First-principles data

* wurtzite AlN, nearest-neighbor Ti_Al–Ga_Al pair, charge 0, spin 1/2, about C1 symmetry, nucleus: Al with 4 N at 1.88 to 1.90 Å, 3.0 Å from the atom with the most spin: r²SCAN on HSE06 geometries (remark: the isotropic part lacks core polarization) isotropic ²⁷Al HFCC 11.7 MHz, axial part b of the aluminum-27 hyperfine interaction (A∥ = A_iso + 2b) 0.57 MHz
* theta-Al2O3 [C2/m], F on O's site next to Hf on Al's site, charge -1, spin 1/2, on the O site with 3 Al at a mean 1.83 Å and the Al site with 6 O at a mean 1.93 Å, about C1 symmetry, nucleus: Al with 3 O at 1.80 to 1.89 Å, 2.8 Å from the atom with the most spin: DD-PBE0 on HSE06 geometries (remark: the isotropic part lacks core polarization) isotropic ²⁷Al HFCC 5.94 MHz, axial part b of the aluminum-27 hyperfine interaction (A∥ = A_iso + 2b) 12.0 MHz